Calculated properties

a-InGaZnO₄, O atom (bonded to 1 In and 2 Ga; 2.30 Å from the defect) at interstitial H (charge +1; as a hydroxyl; nearest metals Ga at 2.4 Å, Zn at 2.5 Å, Zn at 2.7 Å, Zn at 2.8 Å and Ga at 2.9 Å) by HSE06 on r2SCAN geometries (remark: such values missed their lab check; a learned potential made the glass; includes a lasting rearrangement of the glass) → nuclear quadrupole coupling constant C_Q of ¹⁷O 5.31 MHz
amorphous phase of In-Ga-Zn-O with 2:1:1 cation stoichiometry, O atom (bonded to 2 In, 1 Ga and 1 Zn at 1.83 to 2.27 Å), defect-free, quenched sample 3 by HSE06 on r2SCAN geometries (remark: such values missed their lab check; a learned potential made the glass) → nuclear quadrupole coupling constant C_Q of ¹⁷O 2.31 MHz
amorphous oxide of In and Zn in the atomic ratio 1:5, O atom (bonded to 1 In and 3 Zn; 3.92 Å from the defect) at interstitial H (charge -1; as H on metal; nearest metals Zn at 1.6 Å, Zn at 1.9 Å, Zn at 2.4 Å, Zn at 2.4 Å and Zn at 2.9 Å) by LAK on r2SCAN geometries (remark: such values missed their lab check; a learned potential made the glass; usually not the lowest form at this charge; the sign means little, as η is near 1) → nuclear quadrupole coupling constant C_Q of ¹⁷O 1.28 MHz
amorphous phase of In-Ga-Zn-O with 1:1:2 cation stoichiometry, O atom (bonded to 1 In, 1 Ga and 2 Zn; 2.92 Å from the defect) at an O vacancy (charge +2; the missing O was bonded to 1 Ga and 2 Zn; nearest metals Zn at 1.9 Å, Zn at 2.1 Å, Ga at 2.6 Å, Ga at 3.1 Å and Zn at 3.2 Å) by HSE06 on r2SCAN geometries (remark: such values missed their lab check; a learned potential made the glass) → nuclear quadrupole coupling constant C_Q of ¹⁷O -3.75 MHz
amorphous In-Ga-Zn oxide (In:Ga:Zn = 4:2:3), O atom (bonded to 2 In and 2 Zn at 1.95 to 2.26 Å), defect-free, quenched sample 2 by r2SCAN with semicore states (remark: such values missed their lab check; a learned potential made the glass) → nuclear quadrupole coupling constant C_Q of ¹⁷O -1.99 MHz
amorphous phase of In-Ga-Zn-O with 2:2:1 cation stoichiometry, O atom (bonded to 1 In and 2 Ga; 3.27 Å from the defect) at interstitial H (charge -1; as H on metal; nearest metals Ga at 1.6 Å, In at 1.9 Å, Ga at 2.7 Å, Zn at 3.1 Å and Ga at 3.2 Å) by HSE06 on r2SCAN geometries (remark: such values missed their lab check; a learned potential made the glass; usually not the lowest form at this charge; the sign means little, as η is near 1) → nuclear quadrupole coupling constant C_Q of ¹⁷O 4.77 MHz
amorphous In-Ga-Zn oxide (In:Ga:Zn = 1:4:1), O atom (bonded to 3 Ga; 2.73 Å from the defect) at interstitial H (charge -1; as H on metal; nearest metals Ga at 1.6 Å, Ga at 1.7 Å, Ga at 2.9 Å, Ga at 3.1 Å and Ga at 3.2 Å) by r²SCAN (remark: such values missed their lab check; a learned potential made the glass; usually not the lowest form at this charge) → nuclear quadrupole coupling constant C_Q of ¹⁷O 4.51 MHz, quadrupole asymmetry parameter η 0.76
amorphous oxide of In and Zn in the atomic ratio 1:3, O atom (bonded to 1 In and 3 Zn; 3.66 Å from the defect) at an O vacancy holding one H (charge +1; as H on metal; the missing O was bonded to 1 In and 3 Zn; nearest metals Zn at 2.0 Å, Zn at 2.0 Å, In at 2.4 Å, Zn at 2.4 Å and Zn at 3.2 Å) by HSE06 on r2SCAN geometries (remark: such values missed their lab check; a learned potential made the glass; the sign means little, as η is near 1) → nuclear quadrupole coupling constant C_Q of ¹⁷O -1.38 MHz
amorphous oxide of In and Ga in the atomic ratio 1:5, O atom (bonded to 1 In and 2 Ga; to 2 In and 2 Ga without the defect; 2.76 Å from the defect) at interstitial H (charge +1; as a hydroxyl; nearest metals Ga at 2.3 Å, Ga at 2.4 Å, Ga at 2.5 Å, In at 3.1 Å and In at 3.2 Å) by LAK on r2SCAN geometries (remark: such values missed their lab check; a learned potential made the glass; the sign means little, as η is near 1) → nuclear quadrupole coupling constant C_Q of ¹⁷O 2.93 MHz
amorphous phase of In-Ga-Zn-O with 4:1:1 cation stoichiometry, O atom (bonded to 1 In, 2 Ga and 1 Zn; 3.80 Å from the defect) at interstitial H (charge -1; as a hydroxyl; nearest metals Zn at 2.3 Å, Ga at 2.5 Å, In at 2.5 Å, Zn at 2.7 Å and Ga at 2.8 Å) by r²SCAN (remark: such values missed their lab check; a learned potential made the glass; it may ionize in a larger cell; metals trap two of the electrons, and in HSE06 such forms are almost never as stable as charge +1) → nuclear quadrupole coupling constant C_Q of ¹⁷O -2.36 MHz, quadrupole asymmetry parameter η 0.77
amorphous phase of In-Ga-Zn-O with 5:1:3 cation stoichiometry, O atom (bonded to 1 In, 1 Ga and 2 Zn at 1.86 to 2.35 Å) (the lower in coupling of 2 such), defect-free, quenched sample 1 by r²SCAN (remark: such values missed their lab check; a learned potential made the glass) → nuclear quadrupole coupling constant C_Q of ¹⁷O -1.39 MHz, quadrupole asymmetry parameter η 0.32
amorphous phase of In-Ga-Zn-O with 5:1:6 cation stoichiometry, O atom (bonded to 1 In, 1 Ga and 1 Zn; 3.51 Å from the defect) at an O vacancy holding one H (charge +1; as H on metal; the missing O was bonded to 1 In, 1 Ga and 1 Zn; nearest metals Ga at 1.8 Å, In at 2.0 Å, Zn at 2.8 Å, In at 3.4 Å and Zn at 3.7 Å) by r²SCAN (remark: such values missed their lab check; a learned potential made the glass) → nuclear quadrupole coupling constant C_Q of ¹⁷O 4.19 MHz, quadrupole asymmetry parameter η 0.54
amorphous In-Ga-Zn oxide (In:Ga:Zn = 1:3:2), O atom (bonded to 2 Ga and 1 Zn; 3.58 Å from the defect) at interstitial H (charge +1; as a hydroxyl; nearest metals Ga at 2.4 Å, Ga at 2.5 Å, Ga at 2.5 Å, Ga at 2.7 Å and In at 3.2 Å) by HSE06 on r2SCAN geometries (remark: such values missed their lab check; a learned potential made the glass) → nuclear quadrupole coupling constant C_Q of ¹⁷O 5.57 MHz